Li2AcBS4 [I-42m] by r2SCAN -> energy separation ΔE to the next valence band 0.68 eV
K₄Zn₂GeSi [Amm2] by r2SCAN -> energy separation ΔE to the next valence band 0.77 eV
RaCaSn [Pnma] by r2SCAN -> energy separation ΔE to the next valence band 0.00 eV
C₂₃H₁₄N₂ [P2₁] by r2SCAN+rVV10 -> energy separation ΔE to the next valence band 0.00 eV
Tl₂MgHfO₆ [R3] by r2SCAN -> energy separation ΔE to the next valence band 0.00 eV
BaMg2Sn2O7 [I4/mmm] by r2SCAN -> energy separation ΔE to the next valence band 0.00 eV
Cs2LiAsO4 [Cmc21] by r2SCAN -> energy separation ΔE to the next valence band 0.00 eV
zero-dimensional perovskite tetracesium lead hexabromide [R3̄c] by r2SCAN+rVV10 -> energy separation ΔE to the next valence band 0.00 eV
Pb₂TeS [R3̄m] by r2SCAN+rVV10 -> energy separation ΔE to the next valence band 0.78 eV
LiBC2O4F2·2H2O [P21/c] by r2SCAN+rVV10 -> energy separation ΔE to the next valence band 0.00 eV
Ca₂Mg(BO₃)₂ [C2/m] by r2SCAN -> energy separation ΔE to the next valence band 0.09 eV
CaBeAsF [P4/nmm] by r2SCAN -> energy separation ΔE to the next valence band 0.00 eV